Calculated properties

(11-20)-oriented rhombohedral Ru2CoNi2Al3 surface (R3m, rhombohedral), 10.2 Å thin film by r2SCAN → density of states within about 0.2 eV of the Fermi level 0.537 states/eV per atom, spin polarisation near the Fermi level -30.85 %, largest spin moment on one atom 2.225 μB
(11-20)-oriented rhombohedral Hf2InN surface (R3m, rhombohedral), 9.6 Å thin film by PBEsol → density of states within about 0.2 eV of the Fermi level 0.502 states/eV per atom
Ti2Fe3Pt4 (C2/m) by PBEsol → formation energy -0.55 eV per atom
CrMn2Co (P4/mmm) by MACE-MPA-0 (machine-learned potential) → volume 12.2 Å³ per atom
Mg4Co (I4/m), neutral Mg interstitial, 60-atom cell, Co-rich by SevenNet-l3i5 (machine-learned potential) → formation energy 0.76 eV
FePt9Ga2 (P4/mmm), neutral Pt vacancy (site 3 of 4), 48-atom cell, from the pure elements by r2SCAN (remark: not the ground state) → formation energy 1.12 eV
tetragonal ordered In0.4Ga0.6Sb (I-4m2, tetragonal), neutral vacancy on the gallium sublattice (site 2 of 2), 30-atom cell, chemical potentials of the pure elements by r2SCAN → formation energy 2.69 eV
cotunnite HfO2, indium-on-hafnium substitution, 1 out of 8 by r²SCAN+rVV10 → calculated widest gap near the Fermi level 3.989 eV, calculated gap between filled and empty levels 0.000 eV [measured: undoped HfO2 (phase not stated): band gap = 5.8 eV (approximate)]